## a-ZrO2/a-Al2O3 stack, O atom (bonded to 3 Zr at 2.06 to 2.12 Å; 4.9 Å from the defect's centre; 4.0 Å into the amorphous ZrO2 from the interface) at an O vacancy (charge 0; 0.3 Å into the amorphous Al2O3 from the interface) in a stack
PBEsol ΔSCF on HSE06 geometries results
remark: atoms' shifts narrowly missed their lab check; one small model of the interface
core-level O 1s binding-energy shift (relative to the same atom without the defect): 0.02 eV
initial-state part of the O 1s shift (relative to the same atom without the defect): 0.05 eV
final-state (screening) part of the O 1s shift (relative to the same atom without the defect): -0.03 eV

## elementary step cyclo[C(CH)CHCHCHCH]* + O* -> cyclo[C(C)CHCHCHCH]* + OH* on the Ir(111) surface
RPBE//rev-vdW-DF2 results
remark: not checked against measurements
reaction energy (each species adsorbed separately): 0.27 eV

## fluorinated (-111) facet of m-ZrO2 carrying 18.0 F per square nanometre, reaction Zr* + 4 F* + 2 HCl(g) → Zr vacancy + ZrF2Cl2(g) + 2 HF(g) at a top Zr atom (originally bonded to already come out onto the surface, 6.4 Å from its site, and has 6 F), rebuilt surface structure, A_cell = 1.33 nm²
HSE06-D3(BJ)//r2SCAN+rVV10 results
remark: r2SCAN+rVV10 missed its lab check on which materials etch; the surface has many rebuilt forms, and lower ones may exist; the surface is metastable, as it has a lower form
overall reaction energy per atom removed: 2.75 eV

## m-ZrO2, Si_Zr, M_tot = 0 μ_B at q = 0, M_tot = 1 μ_B at q = -1, metastable state at q = 0
HISS + one-dimensional multiphonon theory with HSE06 coupling results
remark: from an extrapolated curve; such values missed their lab check badly, and real capture can be far faster
direct multiphonon capture cross-section at 300 K (electron capture at charge 0): 1.4e-18 cm²

## α-quartz SiO2, Mg_i
DFT (r2SCAN) results
distance from the Mg atom to its nearest neighbour, O (charge +2): 2.01 Å
distance from the Mg atom to its nearest neighbour, O (charge 0): 1.83 Å

## bixbyite In2O3, La_In, substitutional on Wyckoff letter d (multiplicity 24), surrounded by 6 oxygen atoms averaging 2.19 Å away
hybrid DFT (HSE06) results
remark: less sure for a partly filled d or f shell; the carriers may be the host's own; a charge may not be stable; the host's gap may be too narrow
transition level above valence band (+2/0): 0.37 eV
transition level below conduction band (+2/0): 2.24 eV

## amorphous phase of In-Ga-Zn-O with 4:2:3 cation stoichiometry, Ga atom (bonded to 4 O; 3.45 Å from the defect) at an O vacancy (charge 0; the missing O was bonded to 1 In, 1 Ga and 1 Zn; nearest metals Ga at 1.5 Å, Zn at 1.6 Å, In at 2.1 Å, In at 3.2 Å and In at 3.4 Å)
LAK on r2SCAN geometries results
remark: such values missed their lab check; a learned potential made the glass; the sign means little, as η is near 1
quadrupole coupling C_Q of ⁷¹Ga: -8.9 MHz

## amorphous sp²-BN, one Kr atom, at the diffusion-path bottleneck for a single cell, surrounding ring of 6 B and 6 N, nearest atom of the undisturbed glass 1.77 Å from the centre, closest gas–glass pair Kr–B at 2.45 Å
r2SCAN+rVV10 results
remark: the glass is a bond-switching model
length of the hop over the barrier: 4.5 Å
largest net move of an atom of the glass in the hop over the barrier: 0.6 Å
barrier of that single hop from its shallower side (at coarser settings): 1.19 eV
barrier of that single hop from its deeper side (at coarser settings): 6.01 eV

## HfO2(-111) (monoclinic, hydroxylated, 2.3 terminal OH nm⁻² + 2.3 bridging OH nm⁻²), C atom (in C10H10ClHf; bonded to H, 2 C and Hf; one of 10 alike) of the adsorbed product of the step O-H* + HfCp2Cl2 → O-Hf(C5H5)2Cl* + HCl, adsorbed at an areal density of 0.76/nm²
PBEsol ΔSCF on r2SCAN+rVV10 geometries results
remark: not checked against measurements; the product may have lower forms
core-level C 1s binding-energy shift (relative to C bonded to H, 2 C and Hf in gaseous HfCp2Cl2): -0.68 eV

## SiCl3 surface species on an MoSi2(112) slab (tetragonal, Si-terminated)
r2SCAN+rVV10//rev-vdW-DF2 results
remark: the same calculation in rev-vdW-DF2 missed its lab check; some starts fell apart, so it may be short-lived
formation energy (against HCl(g), SiH4(g) and H2(g)): -3.68 eV

## aqueous-phase reaction in which H2O2 oxidizes the Ge-H bond of a Ge(SiH3)2(OH)-H cluster used to model SiGe, oxidation by a one-step mechanism, 1 mol dm⁻³ etchant, 3 explicit water molecules added
LC-ωPBE-D3(BJ)/SMD//B3LYP-D4 results
remark: this method missed its lab check; B3LYP-D4 and ωB97M-V disagree, so the saddle may be misplaced; ωB97M-V's barriers for Ge and SiGe are far above those from measured etch rates
Gibbs energy barrier at 25 °C (largest rise from the reactants or any minimum reached first): 178.2 kJ/mol
log10 of the Eyring rate per bond in s⁻¹ (25 °C, 1 mol/L of etchant): -18.4

## non-crystalline Al2O3 on (001)-oriented SnO, O atom (bonded to 3 Al at 1.74 to 1.99 Å; 4.6 Å into the amorphous Al2O3 from the interface) in a stack
PBEsol ΔSCF on HSE06+D3(BJ) geometries results
remark: atoms' shifts narrowly missed their lab check; one small model of the interface; includes this model's interface dipole
core-level O 1s binding-energy shift (relative to the mean line inside the SnO): 1.41 eV
initial-state part of the O 1s shift (relative to the mean line inside the SnO): -0.51 eV
final-state (screening) part of the O 1s shift (relative to the mean line inside the SnO): 1.92 eV